Simulation summary

Q: What does PET-OMat-S (machine-learned potential) give for AlCu3Ti2 in Cmmm?
A: The bulk modulus B is 122 GPa.

Task: estimate the GGA-PBEsol result for a neutral P-on-In antisite in InGa3P3As in Pm (32-atom cell, from the pure elements).
Answer: E_f 1.95 eV

Q: What does HSE give for neutral Va_O (next to 1 Fe and 1 Ta) in TaFeBa2O6 in P4/mmm (30-atom supercell) (remark: not the ground state)?
A: The total spin magnetic moment of the cell is 13.22 μ_B and the maximum atom-resolved spin moment is 4.051 μ_B.

Task: estimate the r²SCAN result for neutral Va_Se (site 2 of 2) in Cr2NiAg2Se6 in C2/m (33-atom supercell).
Answer: electronic DOS in a window of about ±0.4 eV centered on the Fermi energy 0.273 states/eV per atom, total spin magnetic moment of the cell 0.083 μ_B and maximum atom-resolved spin moment 3.055 μ_B

Task: estimate the EAM (force field) result for the (110) surface of Fe2Pt3Ni in P4/mmm (3.8 Å film).
Answer: surface energy per unit area 2.69 J m-2

Q: What does GGA-PBEsol give for the (100) surface of Ba2MgBi2 in Cmc21 (7.5 Å film)?
A: The vacuum work function is 3.38 eV.

Q: What does GGA-PBEsol give for neutral B_i in GaMg2 in R32 (24-atom supercell)?
A: The electronic DOS in a window of about ±0.4 eV centered on the Fermi energy is 0.381 states/eV per atom.

Q: What does GGA-PBEsol give for a film, in (100) orientation, of Zn5Ir2La5 (approximately 12 Å thick, indexed in the ordered unit cell, with Sm on the outermost La sites)?
A: The electronic DOS in a window of about ±0.2 eV centered on the Fermi energy is 1.624 states/eV per atom, the spin polarization near EF is 48.91 % and the maximum atom-resolved spin moment is 5.730 μ_B.

Q: What does HSE give for Ca4BiTe2Br in Cccm (remark: doubtful: it includes the strain energy of another functional's geometry)?
A: The heat of formation is -1.63 eV per atom.

Q: What does GGA-PBEsol give for Sn4CdTe5 in I4/mmm?
A: The V/N is 30.2 Å3/atom.

Task: estimate the r²SCAN result for neutral Va_Hf (site 3 of 3) in PdCo4Hf5 in P4/mmm (40-atom supercell).
Answer: average displacement of first-nearest-neighbor atoms away from the defect site -0.008 Å and maximum host-atom displacement 0.203 Å

Q: What does vdW-DF give for a neutral Y-on-La antisite in La6YSe8 in I4/mmm (30-atom cell)?
A: The electronic DOS in a window of about ±0.4 eV centered on the Fermi energy is 0.548 states/eV per atom.

Q: What does r²SCAN give for Mo4TaSi3 in C2/c?
A: The a is 10.88 Å, the b-axis length is 9.670 Å and the c-axis length is 4.981 Å.

Q: What does r2SCAN+rVV10 give for neutral Va_N (site 5 of 6) in Nb3TiZr2N6 in P3m1 (48-atom supercell)?
A: The electronic DOS in a window of about ±0.4 eV centered on the Fermi energy is 0.351 states/eV per atom.

Task: estimate the r²SCAN result for a (110)-oriented AgPtY2 surface in P4/mmm (slab thickness = 7.4 Å).
Answer: avg. NN distance rNN 2.948 Å, film thickness measured between the outermost atomic centers 4.995 Å and shortest interatomic distance d_min 2.815 Å

Task: estimate the r2SCAN+D3(BJ) result for As_S (site 1 of 4) in Mo2WZrS8 in P-6m2 (1 of 24 replaced).
Answer: a 3.271 Å, c-axis length 24.56 Å, mean dopant-site bond length (CN = 3) 2.533 Å and atomic volume change ΔΩ/Ω0 0.282 %